Calculated properties

According to GGA-PBEsol, a N_O center (6-fold site) in tetragonal Na6S2O9 [I4/mmm, no. 139] (site fraction 1/18) has a reflectance at 589 nm of 6.063 %, a refractive index at 589 nm of 1.653, an extinction coefficient at 589 nm of 0.019, a refractive index at 193 nm of 1.731 and an extinction coefficient at 193 nm of 0.177. According to r²SCAN, a Ti_Y center in AlB2-type YB2 (site fraction 1/8) has a reflectance at 589 nm of 35.94 %, a refractive index at 589 nm of 3.008, an extinction coefficient at 589 nm of 1.648, a refractive index at 193 nm of 2.307 and an extinction coefficient at 193 nm of 1.615. According to GGA-PBEsol, monoclinic SnAg5 [C2/m, no. 12] has a reflectance at 589 nm of 74.65 %, a refractive index at 589 nm of 1.487, an extinction coefficient at 589 nm of 4.157 and an extinction coefficient at 193 nm of 1.470. At the LAK level, orthorhombic Al3Hf [Fmmm, no. 69] shows a reflectance at 589 nm of 50.22 %, a refractive index at 589 nm of 4.676, a refractive index at 193 nm of 1.137 and an extinction coefficient at 193 nm of 2.678. At the r²SCAN+rVV10 level, cubic Hg3CdS4 [Pm-3m, no. 221] shows a reflectance at 589 nm of 32.10 %, a refractive index at 589 nm of 3.574, a refractive index at 193 nm of 1.215 and an extinction coefficient at 193 nm of 1.573. At the GGA-PBEsol level, a Sb_Hg center in cubic HgTe [F-43m, no. 216] (6.25% Sb-doped) (remark: doubtful: the k-mesh, or the interpolation on it, may be too coarse) shows a reflectance at 589 nm of 35.37 %, a refractive index at 589 nm of 3.279 and an extinction coefficient at 589 nm of 1.409. At the optB88-vdW level, D03 Ta3W [Fm-3m, no. 225] (remark: doubtful) shows a reflectance at 589 nm of 50.21 %, a refractive index at 589 nm of 3.125, an extinction coefficient at 589 nm of 2.844 and an extinction coefficient at 193 nm of 3.118. According to SCAN0, Mg3ZnCd2S4Se2 [P1] has a reflectance at 589 nm of 12.85 %, a refractive index at 589 nm of 2.118, an extinction coefficient at 589 nm of 0.000, a refractive index at 193 nm of 2.733 and an extinction coefficient at 193 nm of 0.940. At the OFR2 level, ScFeSi [P-62m] shows a reflectance at 589 nm of 52.36 %, a refractive index at 589 nm of 4.117, an extinction coefficient at 589 nm of 2.895, a refractive index at 193 nm of 1.690 and an extinction coefficient at 193 nm of 2.149. According to GGA-PBEsol, trigonal Hf2ScB6 [P-31m, no. 162] has a reflectance at 589 nm of 44.27 %, a refractive index at 589 nm of 3.973, an extinction coefficient at 589 nm of 1.946, a refractive index at 193 nm of 1.924 and an extinction coefficient at 193 nm of 1.774. According to r²SCAN, Mg3Cd5Si4 [P-43m] has a reflectance at 589 nm of 52.91 %, an extinction coefficient at 589 nm of 2.244 and an extinction coefficient at 193 nm of 2.073. At the r²SCAN level, a Ga_Si center in monoclinic GeSiN2O [Cc, no. 9] (16.7% Ga-doped) shows a reflectance at 589 nm of 8.120 %, a refractive index at 589 nm of 1.792, an extinction coefficient at 589 nm of 0.080, a refractive index at 193 nm of 2.375 and an extinction coefficient at 193 nm of 0.463. According to GGA-PBEsol, PbCdSnSe3 [C2] (remark: doubtful: it relaxed to a cell whose proportions differ from the given one's by over 8%) has a reflectance at 589 nm of 55.44 %, a refractive index at 589 nm of 4.859, an extinction coefficient at 589 nm of 3.049, a refractive index at 193 nm of 1.162 and an extinction coefficient at 193 nm of 1.740. According to OFR2, orthorhombic Zn3Ni4Ge [Fmmm, no. 69] has a reflectance at 589 nm of 53.29 %, a refractive index at 589 nm of 2.002, an extinction coefficient at 589 nm of 2.852, a refractive index at 193 nm of 1.678 and an extinction coefficient at 193 nm of 2.317. According to optB88-vdW, orthorhombic HgCu2GeTe2S2 [Fmm2, no. 42] has a reflectance at 589 nm of 32.50 %, a refractive index at 589 nm of 3.028, an extinction coefficient at 589 nm of 1.311, a refractive index at 193 nm of 1.692 and an extinction coefficient at 193 nm of 1.932. According to GGA-PBEsol, a Zr_Mo× center in Mo2Zr Laves phase (simulation box of 24 atoms) has a reflectance at 589 nm of 66.10 %, a refractive index at 589 nm of 4.045, an extinction coefficient at 589 nm of 4.719, a refractive index at 193 nm of 1.043 and an extinction coefficient at 193 nm of 2.898. At the GGA-PBEsol level, rhombohedral TcRbF6 [R-3m, no. 166] shows a reflectance at 589 nm of 8.089 %, a refractive index at 589 nm of 1.795, an extinction coefficient at 589 nm of 0.001, a refractive index at 193 nm of 1.486 and an extinction coefficient at 193 nm of 0.006. At the v2-sregTM level, Rh6CoNiAl8 [I4/mmm] shows a reflectance at 589 nm of 46.37 %, an extinction coefficient at 589 nm of 2.536, a refractive index at 193 nm of 2.184 and an extinction coefficient at 193 nm of 1.781. According to r²SCAN, orthorhombic RuV4Nb [Amm2, no. 38] has a reflectance at 589 nm of 62.84 %, a refractive index at 589 nm of 3.441, an extinction coefficient at 589 nm of 4.161, a refractive index at 193 nm of 0.923 and an extinction coefficient at 193 nm of 2.652. At the r²SCAN level, tetragonal VTi2Si2 [P4/mbm, no. 127] shows a reflectance at 589 nm of 50.78 %, a refractive index at 589 nm of 3.321, a refractive index at 193 nm of 2.129 and an extinction coefficient at 193 nm of 2.186. At the r²SCAN level, tetragonal PdPb2BaO4 [I4/mmm, no. 139] shows a reflectance at 589 nm of 29.70 %, a refractive index at 589 nm of 3.348, an extinction coefficient at 589 nm of 0.381, a refractive index at 193 nm of 1.306 and an extinction coefficient at 193 nm of 1.911. According to AM05, tetragonal Al2Ru [I4/mmm, no. 139] has a reflectance at 589 nm of 45.74 %, a refractive index at 589 nm of 4.991, an extinction coefficient at 589 nm of 0.950, a refractive index at 193 nm of 2.223 and an extinction coefficient at 193 nm of 3.074. According to HSE06+BSE, orthorhombic InLu2F7 [Cmmm, no. 65] has a reflectance at 589 nm of 7.451 % and a refractive index at 589 nm of 1.751. At the TASK level, orthorhombic PtCuCaO4 [Imma, no. 74] shows a reflectance at 589 nm of 20.48 %, a refractive index at 589 nm of 2.583, an extinction coefficient at 589 nm of 0.394, a refractive index at 193 nm of 2.011 and an extinction coefficient at 193 nm of 0.915. According to rev-vdW-DF2, monoclinic Sn2ZrHfS8 [P2/m, no. 10] has a reflectance at 589 nm of 35.25 %, a refractive index at 589 nm of 3.345, an extinction coefficient at 589 nm of 1.336, a refractive index at 193 nm of 2.112 and an extinction coefficient at 193 nm of 2.478. According to r²SCAN, a neutral O vacancy (6-fold site) in Ca6PtO8 [Fm-3m] (30-atom cell) (remark: doubtful) has a reflectance at 589 nm of 15.54 %, a refractive index at 589 nm of 2.294, an extinction coefficient at 589 nm of 0.121, a refractive index at 193 nm of 1.235 and an extinction coefficient at 193 nm of 0.893. According to AM05, RbNa5As2 [P3m1] has a reflectance at 589 nm of 39.05 %, a refractive index at 589 nm of 3.324, an extinction coefficient at 589 nm of 1.766, a refractive index at 193 nm of 0.635 and an extinction coefficient at 193 nm of 1.218. According to GGA-PBEsol, Se substituting for C in C [Fd-3m] (1 in 54) (remark: doubtful) has a reflectance at 589 nm of 4.589 %, a refractive index at 589 nm of 1.356, an extinction coefficient at 589 nm of 0.366, a refractive index at 193 nm of 3.003 and an extinction coefficient at 193 nm of 0.532. At the OFR2 level, orthorhombic Hg3Zn3Ni8Ge2 [Amm2, no. 38] shows a reflectance at 589 nm of 48.75 %, a refractive index at 589 nm of 2.249, an extinction coefficient at 589 nm of 2.645, a refractive index at 193 nm of 1.303 and an extinction coefficient at 193 nm of 2.255. At the HLE16 level, monoclinic Ge4SeTe2S [Cm, no. 8] shows a reflectance at 589 nm of 63.03 %, an extinction coefficient at 589 nm of 4.294, a refractive index at 193 nm of 1.135 and an extinction coefficient at 193 nm of 1.826. According to HSE06+BSE, InAlO3 [Cmc21] has a reflectance at 589 nm of 9.582 % and a refractive index at 589 nm of 1.897. At the r²SCAN-L level, tetragonal InMgPt4La4 [P4/m, no. 83] shows a reflectance at 589 nm of 43.34 %, a refractive index at 589 nm of 2.488, an extinction coefficient at 589 nm of 2.323, a refractive index at 193 nm of 1.077 and an extinction coefficient at 193 nm of 2.038.